[r2SCAN] Mg₃Ni₂₀B₆ (111) surface (space group Fm-3m) (remark: on the MgNi6 side of (111), next to Mg and Ni): barrier to splitting adsorbed CO in r2SCAN = 1.94 eV, transition-state energy for splitting CO in r2SCAN = -0.31 eV, energy of CO's fragments side by side in r2SCAN = -1.35 eV